We ran r2SCAN meta-GGA on an O atom (bonded to 2 Ga and 1 Zn; 3.71 Å from the defect) at interstitial H (charge -1; as a hydroxyl; nearest metals Ga at 2.5 Å, In at 2.8 Å, Zn at 3.1 Å, Ga at 3.2 Å and Zn at 5.4 Å) in amorphous InGaZnO4 of low density (5.24 g/cm³) (remark: such values missed their lab check; a learned potential made the glass; it may ionize in a larger cell; metals trap two of the electrons, and in HSE06 such forms are almost never as stable as charge +1; includes a lasting rearrangement of the glass) and found that its oxygen-17 quadrupolar coupling C_Q is 5.07 MHz and its asymmetry ηQ of the quadrupole coupling tensor is 0.41.